First-principles data

Crystal & Symmetry & Case & Theory & Remark & Result & observed \\
\hline
Ag5AsBr2 & R-3m & - & PBE & doubtful: it includes the strain energy of another functional's geometry & ΔH$_{f}$ -0.02 eV per atom & - \\
TaVSe$_{5}$ & P2/m & - & AM05 & - & ΔH$_{f}$ -0.30 eV per atom & - \\
In$_{3}$AlN$_{4}$ & Pm & (001) biaxial strain, ε = +3% & PBEsol & - & calculated bandgap energy 0.16 eV & - \\
Y$_{4}$IrCuZn$_{2}$ & R$\bar{3}$m & - & r2SCAN & - & D(E) averaged from about 0.2 eV below to about 0.2 eV above E$_{F}$ 0.485 states/eV per atom & - \\
cubic CdTe & - & - & PBE+D3 & - & calculated bandgap energy 0.58 eV & band gap = 1.44 eV (298 K) \\
ScGaAl2N4 & Cm & at 2.5 GPa & PBEsol & - & conduction-band effective mass 0.29 m_0 & - \\
AgSn2 & Fm-3m & - & PBE & - & average volume per atom 26.3 Å^3/atom & - \\
W3MoSe8 & Pmm2 & +1.2% uniaxial strain along [010] & PBE+D3(BJ) & - & a 3.277 Å; b 12.93 Å; c 5.676 Å; crystallographic density D$_{x}$ 8.834 g/cm3; average nearest-neighbor distance 2.533 Å; smallest first-neighbour distance of tungsten 2.529 Å & - \\
CoPtNi$_{2}$ & Pmmm & - & SevenNet-l3i5 (machine-learned potential) & - & K$_{0}$ 229 GPa & - \\
PbBi$_{2}$Se$_{4}$ & - & two-dimensional crystal, uniaxial ΔL/L$_{0}$ = +3% along the in-plane direction orthogonal to a shortest lattice vector & PBEsol & - & CBM depth below vacuum 5.26 eV & - \\
HfVSe4 & Cmmm & - & PET-OMat-S (machine-learned potential) & - & average volume per atom 23.8 Å^3/atom & - \\
LuInGa2O6 & Cm & - & MACE-MPA-0 (machine-learned potential) & - & Hill shear modulus 55.99 GPa; VRH Young's modulus 145.6 GPa; Hill-averaged Poisson ratio 0.301; v$_{L}$ (polycrystal) 5.289 km/s; polycrystalline transverse sound velocity 2.824 km/s; Debye temperature from elastic constants 405.5 K & - \\
MoAg & P4/mmm & - & r2SCAN+rVV10 & doubtful: it includes the strain energy of another functional's geometry & ΔH$_{f}$ 0.54 eV per atom & - \\
NbN & I4$_{1}$md & - & PBEsol & - & calculated lowest direct bandgap 0.622 eV & - \\
Ti3Ge3S2O2 & C2 & - & PBE & - & ΔH$_{f}$ -0.97 eV per atom & - \\
CeAlSn & I41md & -1.6% biaxial strain in the (001) plane & PET-OMat-S (machine-learned potential) & - & average volume per atom 25.5 Å^3/atom & - \\